First-principles data

Crystal; Space group; Theory; Remark; Mixing enthalpy with respect to I4mm Pb2SnSe2Te and I4mm Pb2SnSe2S [meV per atom]
Pb4Sn2Se4TeS; Amm2, No. 38; LAK; doubtful: it includes the strain energy of another functional's geometry; 5.926